{"formula": "amorphous Si76B12Zn12 oxide", "xc": "r2SCAN with HSE06's shift", "remark": "a learned potential made the glass", "theoretical Tauc gap [eV]": 6.04, "refractive index at 633 nm": 1.487}
{"formula": "iron-cobalt-hafnium metallic glass (54 at.% Fe, 28 at.% Co and 18 at.% Hf)", "xc": "r2SCAN", "remark": "a learned potential made the glass", "density [g/cm³]": 9.856, "mean coordination": 12.5, "mean bond length [Å]": 2.662, "formation energy [eV/atom]": -0.00916}
{"formula": "a-Al25.3Mg18.3O56.3", "xc": "r2SCAN with HSE06's shift", "remark": "a learned potential made the glass", "theoretical Tauc gap [eV]": 4.93, "refractive index at 633 nm": 1.675}
{"formula": "a-Ba12.8Ti2.6Te22.2O62.4", "xc": "r2SCAN+rVV10", "remark": "a learned potential made the glass", "density [g/cm³]": 5.188, "Young's modulus [GPa]": 33.5, "mean coordination of the cations": 5.22, "mean bond length [Å]": 2.372, "formation energy [eV/atom]": -1.93}
{"formula": "amorphous Ge22As13Se59Te6", "xc": "r2SCAN", "remark": "a learned potential made the glass", "static dielectric constant": 10.4}
{"formula": "a-(Si0.1Te0.9)O2", "xc": "r2SCAN", "remark": "a learned potential made the glass", "static dielectric constant": 23.2}
{"formula": "amorphous gallium-arsenic-sulfur (6 at.% Ga, 19 at.% As and 75 at.% S)", "xc": "r2SCAN+rVV10", "remark": "a learned potential made the glass", "density [g/cm³]": 2.747, "Young's modulus [GPa]": 15.5, "mean coordination": 2.33, "mean bond length [Å]": 2.214, "formation energy [eV/atom]": -0.0782}
{"formula": "a-Al23.3Hf9La8.6O45.5N13.6", "xc": "r2SCAN with HSE06's shift", "remark": "a learned potential made the glass", "theoretical Tauc gap [eV]": 4.43, "refractive index at 633 nm": 1.987}
{"formula": "amorphous Ge37Se63", "xc": "r2SCAN", "remark": "a learned potential made the glass", "static dielectric constant": 11.0}
{"formula": "amorphous germanium-tellurium-sulfur (17 at.% Ge, 30 at.% Te and 53 at.% S)", "xc": "r2SCAN+rVV10", "remark": "a learned potential made the glass", "density [g/cm³]": 3.742, "Young's modulus [GPa]": 15.9, "mean coordination": 2.39, "mean bond length [Å]": 2.364, "formation energy [eV/atom]": -0.0847}
{"formula": "a-La12.4Te23O64.6", "xc": "r2SCAN", "remark": "a learned potential made the glass", "static dielectric constant": 16.6}
{"formula": "a-Ta11Te20.5O68.5", "xc": "r2SCAN with HSE06's shift", "remark": "a learned potential made the glass", "theoretical Tauc gap [eV]": 3.58, "refractive index at 633 nm": 2.140}
{"formula": "a-ITO (In:Sn = 84:16)", "xc": "r2SCAN+rVV10", "remark": "a learned potential made the glass", "density [g/cm³]": 6.866, "Young's modulus [GPa]": 116, "mean coordination of the cations": 5.75, "mean bond length [Å]": 2.153, "formation energy [eV/atom]": -1.78}
{"formula": "a-SiC0.724 (2.658 g/cm3)", "xc": "r2SCAN+rVV10", "remark": "a learned potential made the glass", "Young's modulus [GPa]": 228, "mean bond length [Å]": 1.994, "formation energy [eV/atom]": 0.201, "pressure [GPa]": -6.3}
{"formula": "a-Si15.2Al12.2La9.6O63", "xc": "HSE06", "remark": "a learned potential made the glass", "theoretical gap with tail states [eV]": 5.51}
{"formula": "amorphous Sb20In10Se70", "xc": "r2SCAN", "remark": "a learned potential made the glass", "static dielectric constant": 23.4}
{"formula": "a-Al16.8Hf9.2La8Y4.2O61.8", "xc": "r2SCAN with HSE06's shift", "remark": "a learned potential made the glass", "theoretical Tauc gap [eV]": 5.86, "refractive index at 633 nm": 1.911}
{"formula": "a-Si25.9Sr11.1O63", "xc": "HSE06", "remark": "a learned potential made the glass", "theoretical gap with tail states [eV]": 5.10}
{"formula": "a-Zr11.5Si10.8La8.7Ti3.8O65.2", "xc": "r2SCAN", "remark": "a learned potential made the glass", "static dielectric constant": 17.1}
{"formula": "a-IGZO (In:Zn:Ga = 35:33:32)", "xc": "r2SCAN", "remark": "a learned potential made the glass", "static dielectric constant": 13.5}
{"formula": "amorphous gallium-germanium-selenium (23 at.% Ga, 42 at.% Ge and 35 at.% Se)", "xc": "r2SCAN+rVV10", "remark": "a learned potential made the glass", "density [g/cm³]": 5.014, "Young's modulus [GPa]": 58.9, "mean coordination": 3.54, "mean bond length [Å]": 2.473, "formation energy [eV/atom]": -0.207}
{"formula": "amorphous Ge21Se55Te24", "xc": "r2SCAN with HSE06's shift", "remark": "a learned potential made the glass", "refractive index at 1550 nm": 2.875}
{"formula": "a-Al24.7Zr12.7O62.5", "xc": "r2SCAN with HSE06's shift", "remark": "a learned potential made the glass", "theoretical Tauc gap [eV]": 5.36, "refractive index at 633 nm": 1.877}
{"formula": "amorphous Si56Mg44 oxynitride with 43% N", "xc": "r2SCAN", "remark": "a learned potential made the glass", "static dielectric constant": 8.72}